Computed values

We ran r2SCAN+rVV10 on TiGeO4 [Pnc2] (remark: doubtful: it includes the strain energy of another functional's geometry) and found that its energy of mixing ΔE_mix (reference states: GeO2 and TiO2, both in space group Pbcn) is 13.45 meV per atom.